Calculated properties

Within collision-limit rate theory on PBE0-D3(BJ)//ωB97X-D3(BJ), the abstraction reaction SiH2(CH3)2 + Br → SiH(CH3)2 + HBr in the gas phase (remark: no saddle was found, and the real rate may be far lower) is found to have a log10 of the upper-bound bimolecular rate constant in cm³/(molecule·s) at 100 °C (high-pressure limit) of -9.8, a log10 of the upper-bound bimolecular rate constant in cm³/(molecule·s) at 200 °C (high-pressure limit) of -9.6, a log10 of the upper-bound bimolecular rate constant in cm³/(molecule·s) at 300 °C (high-pressure limit) of -9.5 and a log10 of the upper-bound bimolecular rate constant in cm³/(molecule·s) at 400 °C (high-pressure limit) of -9.4.

Within HSE06 ΔSCF on r2SCAN+rVV10 geometries, a Hf atom (in HfI3; bonded to 3 I, and to Si of the surface) of the adsorbed product of the step Si-H* + HfI4 → Si-HfI3* + HI on Si(100)-(2×1):H with H–Si–Si–H dimers (coverage 0.85 per nm²) (remark: its lab check passed, but had no case like this; its calibration, in a metal, may not carry over; the product may have lower forms; less sure, as electrons probably drifted into a level that the hole pulls down; less sure for a transition metal in a compound) is found to have a binding energy E_b of the hafnium 4f7/2 level with respect to the vacuum level of the surface without adsorbates (calibrated to one measured line) of 21.42 eV.

Slip by 1/2[1-10] on (111) in CoSi2 (Fm-3m) (between atomic planes 0.77 Å apart, between its closer planes) was studied in LDA on r2SCAN geometries (remark: not checked against measurements), where its γ_usf, relaxed parallel as well as perpendicular to the slip plane equals 2534 mJ/m².

interstitial hydrogen in amorphous indium gallium zinc oxide (In:Ga:Zn = 10:1:1) (177-atom sample no. 2) was studied in HISS (remark: a learned potential made the glass; not checked against measurements), where its energy below the CB edge at which the formation energies of the most stable +1 site and the most stable -1 site cross (hydride only for charge -1) equals -0.89 eV and its +1/-1 transition level depth below the conduction band edge, from the global-minimum site of each charge state equals -0.89 eV.

An H atom (neighbours Zn at 1.76 Å (which has 4 O); nearest O at 2.31 and 2.54 Å) with the most spin in its sphere at interstitial H (charge 0; as H on metal; nearest metals Zn at 1.8 Å, Zn at 2.4 Å, Zn at 2.4 Å, Zn at 2.7 Å and Zn at 3.1 Å) in amorphous oxide with a metal composition of In:Ga:Zn = 1:1:2 was studied in LAK on r2SCAN geometries (remark: a learned potential made the glass; this form is never the stable one in HSE06), where its s contribution to the local spin moment in the PAW sphere equals 0.247 electrons.

An O atom (bonded to 1 In and 2 Ga; 3.17 Å from the defect) at interstitial H (charge +1; as a hydroxyl; nearest metals In at 2.6 Å, In at 2.7 Å, Ga at 3.0 Å, Ga at 3.0 Å and Zn at 3.4 Å) in amorphous InGaZnO4 was studied in HSE06 on r2SCAN geometries (remark: such values missed their lab check; a learned potential made the glass), where its ¹⁷O C_Q equals 6.15 MHz.

Within HSE06 ΔSCF on r2SCAN geometries, a Pt atom occupying a Hf lattice site (Pt_Hf) in ordered Hf0.5Zr0.5O2 (Pc) (polar orthorhombic phase, Hf and Zr in alternate (001) planes, charge 0, atom: O with 1 Hf at 2.01 Å and 2 Zr at 2.02 to 2.13 Å, 2.9 Å from the defect) (remark: such values missed their lab check) is found to have an O 1s XPS chemical shift vs. the equivalent site in the defect-free crystal of -0.63 eV and an O 1s core-level binding energy shift relative to the average over O sites in the perfect crystal of -0.39 eV.

An O atom (in OH; bonded to H, and to Si of the surface) of reacted acetic acid (split into C2H3O (on Ni and Si) and OH (on Si)) on bare NiSi(010), in the setting Pnma, whose b is the shortest axis (coverage 0.89 per nm²) was studied in r2SCAN ΔSCF on r2SCAN+rVV10 geometries (remark: its lab check passed, but had no case like this; the thin slab distorts; the surface is metastable, as it has a lower form; other products may be lower), where its O 1s core-electron binding energy (CEBE) from E_F on a scale anchored to one measured line equals 531.36 eV.

Within r2SCAN+rVV10, the reaction Ti(NMe2)4 → Ti(NMe2)3* + NMe2* (Ti(NMe2)4 = tetrakis(dimethylamido)titanium) at a full inhibitor layer of bis(dimethylamino)dimethylsilane (bound by SiMe2(NMe2)2 → SiC6H17N2* + ½ H2; 1.9 per nm²), less one molecule per cell, on clean Ru(0001) surface (1.57 nm² cell) (remark: not checked against measurements; the inhibitors move aside, over an unknown barrier) is found to have an energy of the adsorbed products relative to the separated reactants of -1.72 eV.

Within DFT-PBEsol, CuIrB (Fdd2) (r2SCAN structure, axes c < a < b) is found to have a product of bulk resistivity and electron mean free path for current along a, with constant mean free path of 44.7 ×10⁻¹⁶ Ω m², a product of bulk resistivity and electron mean free path for current along b, with constant mean free path of 36.0 ×10⁻¹⁶ Ω m², a c-axis ρ₀λ figure of merit in the constant-mean-free-path approximation of 30.6 ×10⁻¹⁶ Ω m² and a resistivity scaling figure of merit ρλ (constant-λ approximation, from orientation-averaged σ) of 36.2 ×10⁻¹⁶ Ω m².

The (211) surface plane of CaF2 (calcium difluoride) (Fm-3m) (fluorite-type structure, 15.5 Å slab, relaxed in the 1×1 cell, cut between atomic planes 1.11 Å apart, with Ca and F outermost on both sides, for the F atom 2.18 Å below the outermost atom) was studied in DFT (r2SCAN) (remark: may depend on the slab's thickness), where its z − z_bulk (z along the outward surface normal) equals -0.03 Å, its in-plane displacement from the bulk position equals 0.03 Å, its q_Bader equals -0.85 e and its nearest F–Ca separation equals 2.311 Å.

Within scalar-relativistic r2SCAN, the Ir + Bi system (two neutral atoms in free space) (lowest electronic state found, spin-unrestricted) is found to have a net number of unpaired spins at a separation of 0.45 Å of 2, a net number of unpaired spins at a separation of 0.6 Å of 2, a net number of unpaired spins at a separation of 0.7 Å of 2, a net number of unpaired spins at a separation of 0.8 Å of 2, a net number of unpaired spins at a separation of 0.9 Å of 2 and a net number of unpaired spins at a separation of 1 Å of 2.

Within DFT (LDA), polar orthorhombic (Pca21) Hf0.5Zr0.5O2 ((101) film at +3% biaxial strain, one quasi-random Hf16Zr16O64 cell, single domain, axis 1 the long one and 3 along the polarization as counted from fluorite) (remark: not checked against measurements; functionals disagree widely) is found to have an e33 piezoelectric coefficient of -1.86 C m⁻².

Si–O bond cleavage in Si(OSiH3)3-OH (SiO2 cluster model) by HO2⁻ in aqueous solution with the anion's O–O bond left intact (3 further explicit waters, etchant at 1 mol/L, associative path) was studied in B3LYP-D4/C-PCM (remark: this method missed its lab check), where its free energy rise between the two structures that determine the ωB97M-V barrier (25 °C) equals 84.0 kJ/mol.

Within r2SCAN-D4//ωB97X-D3(BJ), gaseous CoClBr⁺ (quintet, cation of: bromochlorocobalt) (remark: the triplet is spin-contaminated, so the true gap may differ much) is found to have an electronic energy difference (triplet minus quintet) of 0.98 eV.

Within r2SCAN on r2SCAN+rVV10 geometries, an N atom (in C6H18HfN3; bonded to 2 C and Hf; N-C 1.45 Å, N-Hf 2.07 Å) of the adsorbed product of the step N-H* + Hf(NMe2)4 → N-Hf(NMe2)3* + HNMe2 on a-Si3N4 with 4.3 NH2 sites and 4.3 NH sites per nm² of surface (coverage 0.86 per nm²) (remark: one small patch, and a learned potential made the glass; the surface is metastable, as it has a lower form; the product may have lower forms) is found to have a ground-state partial charge on N from Bader analysis of -1.28 e, a N Bader charge (core-hole state, incl. hole charge) of -1.19 e and an increase in the adsorbate's Bader electron population with the core hole (an overestimate of the charge transfer) of 0.17.

The reaction Ru(C6H6)(chd) → Ru(C6H6)* + chd (Ru(C6H6)(chd) = (benzene)(1,3-cyclohexadiene)ruthenium) at a full inhibitor layer of acetic acid (bound by AcOH + OH* → C2H3O2* + H2O; 3.4 per nm²), less one molecule per cell, on amorphous SiO2 with 4.1 OH per 100 Å² of surface (1.45 nm² cell) was studied in rev-vdW-DF2//r2SCAN+rVV10 (remark: not checked against measurements; one patch of a glass that a learned potential made; the slab has a lower form), where its ΔE_rxn (separated reactants → separated products) equals 1.53 eV.

Within scalar-relativistic r2SCAN, the C + Cd system (two neutral atoms in free space) (lowest electronic state found, relative to the separate atoms) (remark: not checked against measurements) is found to have an interatomic potential energy U(r) at r = 1 Å of 44.86 eV, an interatomic potential energy U(r) at r = 1.1 Å of 28.63 eV, an interatomic potential energy U(r) at r = 1.2 Å of 18.20 eV, an interatomic potential energy U(r) at r = 1.3 Å of 11.33 eV, an interatomic potential energy U(r) at r = 1.4 Å of 6.757 eV and an interatomic potential energy U(r) at r = 1.5 Å of 3.721 eV.

The reaction SiH2Cl* → SiH2* + Cl* (decomposition of an adsorbed fragment; the group's Cl moves to a surface Ge atom that is three or more bonds from its site, and its Si atom bonds to a surface Ge atom that is two bonds from its site) at the two atoms of one dimer (Ge-SiH2Cl and Sn-Cl) on otherwise clean Ge(001)-2×1 (2.56 nm² cell) was studied in RPBE//r2SCAN+rVV10 (remark: r2SCAN+rVV10 missed its lab check on barriers; a higher saddle may lie on the way; a lower path may exist; a state with two lone dangling bonds may have a lower, spin-polarized form; other bonds change too), where its ΔE‡ equals 1.35 eV and its reverse barrier equals 0.52 eV.

Within HSE06 on r2SCAN+rVV10 geometries, a 5-layer stack of MoS2 in AbA BcB CbC BcB AbA stacking (sites lettered from the bottom, anions in capitals) (remark: not checked against measurements) is found to have a change in average atomic-site electrostatic potential from layer 1 to layer 2 (numbered from the bottom up) of -43.8 mV, a change in average atomic-site electrostatic potential from layer 2 to layer 3 (numbered from the bottom up) of -0.9 mV, a change in average atomic-site electrostatic potential from layer 3 to layer 4 (numbered from the bottom up) of 0.9 mV and a change in average atomic-site electrostatic potential from layer 4 to layer 5 (numbered from the bottom up) of 43.8 mV.

the I2 stacking fault on (0001) in a random wurtzite Zn0.833Cd0.167O alloy (without segregation) was studied in HSE06 on r2SCAN geometries (remark: the same calculation in r2SCAN missed its lab check), where its specific fault energy equals 81.3 mJ/m².

atomic P on the mixed Al/Co-terminated CoAl(110) surface was studied in optB88-vdW//rev-vdW-DF2 (remark: the same calculation in rev-vdW-DF2 missed its lab check), where its formation energy relative to PH3(g) and H2(g) equals -1.51 eV.

Within r2SCAN+rVV10, one Fe atom on a free-standing octahedral (1T) HfSe2 monolayer missing one Se atom from its upper face (where it lands from below) is found to have a Bader effective charge of Fe, positive for electron loss of 0.10 e, a local magnetic moment on the Fe atom from Hirshfeld partitioning of 2.35 Bohr magnetons, a total magnetisation of 2 Bohr magnetons, a minimum Fe–Se separation of 2.32 Å and a minimum Fe–Hf separation of 2.73 Å.

the reaction RhCl(CO)2* → Rh(CO)2* + Cl* on Rh(111) precovered with 6.0 O per nm² (1.01 nm² cell) was studied in harmonic transition-state theory on r2SCAN+rVV10//rev-vdW-DF2 (remark: the same calculation in rev-vdW-DF2 missed its lab check on clean surfaces' barriers; the barrier may be too high, as the path starts above the reactants' lowest state; the layer rearranges into a higher form than its reference, and a lower one may exist; the slab's lower magnetic state isn't used; may be too fast, as any rise to the separated fragments isn't counted), where its 200 °C forward rate constant, log10(k/s⁻¹) equals 5.9, its 300 °C forward rate constant, log10(k/s⁻¹) equals 7.1, its 400 °C forward rate constant, log10(k/s⁻¹) equals 8.0 and its log10 of the reactive uptake coefficient at 300 °C, excluding site blocking by the layer equals 0.0.